First-principles data

Compound, Space group, Functional, Remark, E_f [eV per atom]
HgSnS, Pmn2_1, DFT (LDA), doubtful: it relaxed to a cell whose proportions differ from the given one's by over 8%, -0.3
ordered AlP0.2Sb0.8, R3m, r2SCAN+SOC, -, -0.3
LaRuGe3, I4mm, PET-OMat-S (machine-learned potential), -, -0.6
Zr3Pt3Ge2C, I-4m2, hybrid DFT (HSE06), -, -0.6